## monoclinic HfO2 [P21/c], C on O's site next to F on O's site, charge +2, spin 1/2, on the O site with 3 Hf at a mean 2.08 Å and the O site with 3 Hf at a mean 2.08 Å, about C1 symmetry, nucleus: Hf with 7 O at 2.03 to 2.23 Å, 3.14 Å from the atom with the most spin
PBEsol on HSE06 geometries results
remark: the isotropic part lacks core polarization
isotropic ¹⁷⁷Hf hyperfine coupling a: 32.1 MHz
axial ¹⁷⁷Hf hyperfine coupling b (A∥ = a + 2b): 2.35 MHz

## HfZrO4 [Pc], La on Hf's site, polar orthorhombic phase, Hf and Zr in alternate (001) planes, charge +2, spin 3/2, about C1 symmetry, nucleus: Hf with 7 O at 2.01 to 2.20 Å, 2.19 Å from the atom with the most spin
HSE06 hybrid DFT results
remark: a lower, rearranged state exists; the defect's images may have set the spin's place; the isotropic part lacks core polarization
isotropic ¹⁷⁷Hf hyperfine coupling a: -10.6 MHz
axial ¹⁷⁷Hf hyperfine coupling b (A∥ = a + 2b): -0.25 MHz